Compound & Symmetry & Case & Functional & Lowest optical phonon at the zone centre (negative if imaginary) [cm⁻¹] \\
\hline
ZrNbN2 & P-6m2 & +4.5% uniaxial strain along [11-20], other dimensions held & PET-OMat-S (machine-learned potential) & 130.7 \\
MgCd$_2$SeTe$_2$ & P3m1, trigonal & uniaxial strain ∥ [1$\bar{1}$00]: -2.4%, transverse dimensions constant & DFT-PBEsol & 24.30 \\
HfZrSe4 & P-4m2 & - & optB86b-vdW & -43.78 \\
CuInCl4 & P2/m & - & PET-OMAD-S+D3(BJ) (machine-learned potential) & -29.09 \\